Simulation summary

compound; symmetry; functional; mean distance from the Si site to its 6 nearest neighbours [Å]
GeO8Si3; #8; PBEsol; 1.792